Computed values

With ωB97M-V/C-PCM//B3LYP-D4, we obtain for hydrolytic cleavage of the silicon–oxygen bond of the SiO₂ model compound Si(OH)₃-OSiH₃ by H2O in an aqueous medium (microsolvated by 3 additional waters, in pure water, associative channel) (remark: this method missed its lab check; in ωB97M-V/SMD it lies below a neighboring minimum, so is no barrier from that side) a Gibbs free energy of the first transition state (Si-O bond formation) relative to the separated reactants at 25 °C of 57.1 kJ mol⁻¹, a Gibbs energy ΔG at 25 °C of transition state 2 (2 hydrogen transfers) referenced to infinitely separated reactants of 89.7 kJ mol⁻¹ and a ΔG(TS3, H transfer) vs. separated reactants at 25 °C of 82.2 kJ mol⁻¹. Calculations on OH⁻ attack on a SiH(GeH₃)F-GeH₃ cluster representing SiGe with Si–Ge bond rupture in aqueous medium (associative attack at 1 molar etchant, with 3 more water molecules included explicitly) with LC-ωPBE-D3(BJ)/SMD//B3LYP-D4 (remark: this method missed its lab check; in ωB97M-V/SMD it lies below a neighboring minimum, so is no barrier from that side) yield a Gibbs activation energy ΔG‡ of TS1 measured from the separate reactants (2 H transfers with formation of the Si-O bond, 25 °C) of 35.3 kJ mol⁻¹. With PBE0-D3(BJ)/SMD//B3LYP-D4, we obtain for OH⁻ attack on SiH(GeH₃)F–H (molecular model of SiGe) in water with rupture of the Si–H bond (associative attack at 1 molar etchant, with 3 more water molecules included explicitly) (remark: this method missed its lab check; no saddle was found, so a constrained structure stands in for it; in ωB97M-V/SMD it lies below a neighboring minimum, so is no barrier from that side) a Gibbs free energy of the first transition state (Si-O bond formation and H transfer) relative to the separated reactants at 25 °C of 31.6 kJ mol⁻¹. With r2SCAN-D4/SMD//B3LYP-D4, we obtain for F⁻-induced Si–O bond scission in the SiO₂ model cluster SiF₃-OSiH₃ in water (associative attack at 1 molar etchant, with 3 more water molecules included explicitly) (remark: this method missed its lab check; no saddle was found, so a constrained structure stands in for it; in ωB97M-V/SMD it lies below a neighboring minimum, so is no barrier from that side) a Gibbs free energy of the first transition state (Si-F bond formation) relative to the separated reactants at 25 °C of 24.1 kJ mol⁻¹. With PBE0-D3(BJ)/SMD//B3LYP-D4, we obtain for the hydrolysis of the Si-H bond of Si(GeH₃)₃-H (SiGe cluster model) in water (microsolvated by 3 additional waters, in pure water, associative channel) (remark: this method missed its lab check; in ωB97M-V/SMD it lies below a neighboring minimum, so is no barrier from that side) a Gibbs activation energy ΔG‡ of TS1 measured from the separate reactants (2 H transfers with formation of the Si-O bond, 25 °C) of 109.0 kJ mol⁻¹. With DLPNO-CCSD(T)/CBS//B3LYP-D4 plus ωB97M-V/SMD solvation, we obtain for F⁻-induced Si–Ge bond scission in the SiGe model cluster SiH₂(OH)-GeH₃ in water (associative attack at 1 molar etchant, with 3 more water molecules included explicitly) (remark: this method missed its lab check; no saddle was found, so a constrained structure stands in for it) a Gibbs free energy of the first transition state (Si-F bond formation) relative to the separated reactants at 25 °C of 51.4 kJ mol⁻¹. Calculations on hydrolytic cleavage of the silicon–oxygen bond of the SiO₂ model compound Si(OH)₃-OSi(OH)₃ by H2O in an aqueous medium (microsolvated by 3 additional waters, in pure water, associative channel) with ωB97M-V/SMD//B3LYP-D4 (remark: this method missed its lab check; in ωB97M-V/SMD it lies below a neighboring minimum, so is no barrier from that side) yield a Gibbs activation energy ΔG‡ of TS1 measured from the separate reactants (2 H transfers with formation of the Si-O bond, 25 °C) of 76.8 kJ mol⁻¹ and a Gibbs free energy of TS2 (Si–O bond cleavage with H transfer) relative to the separated reactants at 25 °C of 76.8 kJ mol⁻¹. Calculations on the aqueous reaction in which water, with the aid of NH₃, breaks the Si-Cl bond on post-halogen-etch silicon (modeled as the cluster Si(SiH₃)₃-Cl) (associative attack at 1 molar etchant, with 3 more water molecules included explicitly) with PBE0-D3(BJ)/SMD//B3LYP-D4 (remark: this method missed its lab check; no saddle was found, so a constrained structure stands in for it) yield a Gibbs free energy of the first transition state (Si-O bond formation) relative to the separated reactants at 25 °C of 32.1 kJ mol⁻¹. Calculations on the aqueous Si(OH)₃-CH₂SiH₃ + H2O reaction (Si–C cleavage, cluster model of SiC or SiCO) (microsolvated by 3 additional waters, in pure water, associative channel) with DLPNO-CCSD(T)/CBS//B3LYP-D4 plus ωB97M-V/SMD solvation (remark: this method missed its lab check; in ωB97M-V/SMD it lies below a neighboring minimum, so is no barrier from that side) yield a Gibbs activation energy ΔG‡ of TS1 measured from the separate reactants (2 H transfers with formation of the Si-O bond, 25 °C) of 119.9 kJ mol⁻¹. With r2SCAN-D4/SMD//B3LYP-D4, we obtain for aqueous Ga-O scission with H₂O₂ as the etching species (no O-O cleavage, Ga(OH)₂(H₂O)-OGa(OH)₂(H₂O) cluster for Ga₂O₃) (3 additional explicit water molecules, 1 M etchant, pathway in which the metal first binds the incoming group) (remark: this method missed its lab check; in ωB97M-V/SMD it lies below a neighboring minimum, so is no barrier from that side; includes the metal's uptake of water; the metal may hold too few waters; forms with a further bridge, which can be much lower, were left out) a Gibbs free energy of the first transition state (Ga-O bond formation) relative to the separated reactants at 25 °C of 5.2 kJ mol⁻¹ and a Gibbs energy ΔG at 25 °C of transition state 2 (2 hydrogen transfers) referenced to infinitely separated reactants of -4.4 kJ mol⁻¹. With ωB97M-V/SMD//B3LYP-D4, we obtain for the aqueous oxidation of the Si-Si bond of SiF-Si across the dimer of a nine-atom cage cut from Si(100) and capped with H (a cluster model of silicon) by H2O2 (3 further explicit waters, etchant at 1 mol/L, multistep oxidation) (remark: this method missed its lab check; in ωB97M-V/SMD it lies below a neighboring minimum, so is no barrier from that side) a Gibbs free energy of the first transition state (Si-O bond formation and H transfer) relative to the separated reactants at 25 °C of 62.6 kJ mol⁻¹. With PBE0-D3(BJ)/SMD//B3LYP-D4, we obtain for hydrolytic Si–N scission mediated by aqueous H₃PO₄ in a Si(NHSiH₃)₂F-NHSiH₃ cluster representing silicon nitride (associative attack at 1 molar etchant, with 3 more water molecules included explicitly) (remark: this method missed its lab check; the vibrations don't confirm a saddle) a Gibbs free energy of the first transition state (Si-O bond formation) relative to the separated reactants at 25 °C of 41.7 kJ mol⁻¹. Calculations on the Ga(OH)₂(H₂O)-AsH₂ + Br₂ reaction in water (Ga–As bond oxidation, cluster model of GaAs) (3 extra explicit H2O, [etchant] = 1 M, multistep oxidation pathway) with ωB97M-V/SMD//B3LYP-D4 (remark: this method missed its lab check; no saddle was found, so a constrained structure stands in for it; includes the metal's uptake of water; the metal may hold too few waters) yield a Gibbs energy of the first transition state relative to the separated reactants (As-Br forms and Br-Br breaks, 25 °C) of 12.9 kJ/mol. With LC-ωPBE-D3(BJ)/SMD//B3LYP-D4, we obtain for the wet-etch step in which HF in water breaks the Si-Ge bond of the SiGe cluster model SiH₂(GeH₃)-GeH₃ (associative attack at 1 molar etchant, with 3 more water molecules included explicitly) (remark: this method missed its lab check; in ωB97M-V/SMD it lies below a neighboring minimum, so is no barrier from that side) a Gibbs activation energy ΔG‡ of TS1 measured from the separate reactants (2 H transfers with formation of the Si-F bond, 25 °C) of 76.3 kJ mol⁻¹ and a ΔG(TS3, H transfer) vs. separated reactants at 25 °C of 97.4 kJ mol⁻¹. Calculations on Si-O bond breaking (Ga silicate cluster: Si(OH)₃-OGa(OH)₂(H₂O), attacking species: H2O, assisting species: H₃PO₄, solvent: water) (associative attack at 1 molar etchant, with 3 more water molecules included explicitly) with ωB97M-V/C-PCM//B3LYP-D4 (remark: this method missed its lab check; in ωB97M-V/SMD it lies below a neighboring minimum, so is no barrier from that side; includes the metal's uptake of water; the metal may hold too few waters; forms with a further bridge, which can be much lower, were left out) yield a Gibbs free energy of the first transition state (Si-O bond formation) relative to the separated reactants at 25 °C of 49.8 kJ mol⁻¹. Calculations on the Ge–Si oxidation reaction between HO₂⁻ and the GeH₂(SiH₃)–SiH₃ molecular cluster model of SiGe in aqueous solution (2 extra explicit H2O, [etchant] = 1 M, multistep oxidation pathway) with ωB97M-V/SMD//B3LYP-D4 (remark: this method missed its lab check; the vibrations don't confirm a saddle) yield a Gibbs free energy of the first transition state (Si-O bond formation) relative to the separated reactants at 25 °C of 33.0 kJ mol⁻¹. Calculations on the aqueous cleavage of the Si-O bond of SiF2-O in the ring SiF2O(SiH2O) (a cluster model of strained SiO2) by water (microsolvated by 3 additional waters, in pure water, associative channel) with PBE0-D3(BJ)/SMD//B3LYP-D4 (remark: this method missed its lab check; no saddle was found, so a constrained structure stands in for it; in ωB97M-V/SMD it lies below a neighboring minimum, so is no barrier from that side) yield a Gibbs free energy of the first transition state (Si-O bond formation) relative to the separated reactants at 25 °C of 23.8 kJ mol⁻¹. With LC-ωPBE-D3(BJ)/SMD//B3LYP-D4, we obtain for the aqueous cleavage of the Ge-Ge bond of Ge(GeH3)(OH)2-GeH3 (a cluster model of germanium) by water (3 further explicit waters, in pure water, associative path) (remark: this method missed its lab check; in ωB97M-V/SMD it lies below a neighboring minimum, so is no barrier from that side) a Gibbs free energy of the first transition state (Ge-O bond formation and H transfer) relative to the separated reactants at 25 °C of 102.3 kJ mol⁻¹ and a Gibbs free energy of TS3 (2 H transfers) relative to the separated reactants at 25 °C of 140.7 kJ mol⁻¹. Calculations on the aqueous cleavage of the Si-O bond of SiH2(OH)-OSiH3 (a cluster model of hydrogen silsesquioxane) by acid hydrolysis with H3O⁺ (associative attack at 1 molar etchant, with 3 more water molecules included explicitly) with PBE0-D3(BJ)/SMD//B3LYP-D4 (remark: this method missed its lab check; in ωB97M-V/SMD it lies below a neighboring minimum, so is no barrier from that side; probably too high, as the hydronium must stay beside the bond) yield a Gibbs free energy of the first transition state (Si-O bond formation and H transfer) relative to the separated reactants at 25 °C of 77.6 kJ mol⁻¹ and a Gibbs free energy of TS2 (Si–O bond cleavage with H transfer) relative to the separated reactants at 25 °C of 72.4 kJ mol⁻¹. Calculations on the aqueous cleavage of the Si-F bond of Si(SiH3)3-F (a cluster model of silicon after a halogen's etch) by OH⁻ (3 further explicit waters, etchant at 1 mol/L, associative path) with PBE0-D3(BJ)/SMD//B3LYP-D4 (remark: this method missed its lab check; in ωB97M-V/SMD it lies below a neighboring minimum, so is no barrier from that side) yield a Gibbs free energy of the first transition state (Si-O bond formation and H transfer) relative to the separated reactants at 25 °C of 21.3 kJ mol⁻¹. Calculations on the breaking of the Hf-O bond by H₃PO₄(aq) in hafnium silicate modeled as the cluster HfF₃-OSi(OH)₃ (3 additional explicit water molecules, 1 M etchant, pathway in which the metal first binds the incoming group) with PBE0-D3(BJ)/SMD//B3LYP-D4 (remark: this method missed its lab check; no saddle was found, so a constrained structure stands in for it; includes the metal's uptake of water; the metal may hold too few waters; forms with a further bridge, which can be much lower, were left out) yield a Gibbs free energy of the first transition state (Hf-O bond formation) relative to the separated reactants at 25 °C of -29.6 kJ mol⁻¹ and a relative Gibbs energy of TS4 (Hf-O bond breaking, 25 °C, separated reactants set to zero) of -36.6 kJ mol⁻¹. Calculations on the breaking of the Ge-O bond in a cluster model of SiGe oxide, GeF₃-OSiH₃, on reaction with H₃PO₄ in the aqueous phase (associative attack at 1 molar etchant, with 3 more water molecules included explicitly) with PBE0-D3(BJ)/SMD//B3LYP-D4 (remark: this method missed its lab check; no saddle was found, so a constrained structure stands in for it) yield a Gibbs free energy of the first transition state (Ge-O bond formation and H transfer) relative to the separated reactants at 25 °C of 32.2 kJ mol⁻¹. With PBE0-D3(BJ)/SMD//B3LYP-D4, we obtain for the aqueous cleavage of the Si-Si bond of Si(OH)3-SiH3 (a cluster model of silicon) by water (4 further explicit waters, in pure water, associative path) (remark: this method missed its lab check; in ωB97M-V/SMD it lies below a neighboring minimum, so is no barrier from that side) a Gibbs free energy of the first transition state (Si-O bond formation) relative to the separated reactants at 25 °C of 56.9 kJ mol⁻¹. With ωB97M-V/SMD//B3LYP-D4, we obtain for the cleavage of the Si–N bond of the silicon nitride cluster model Si(NH₂)₂F-NHSiH₃ by HF in aqueous solution (associative attack at 1 molar etchant, with 2 more water molecules included explicitly) (remark: this method missed its lab check; in ωB97M-V/SMD it lies below a neighboring minimum, so is no barrier from that side) a Gibbs free energy of the first transition state (Si-F bond formation) relative to the separated reactants at 25 °C of 22.2 kJ mol⁻¹ and a ΔG(TS3, H transfer) vs. separated reactants at 25 °C of -32.5 kJ mol⁻¹.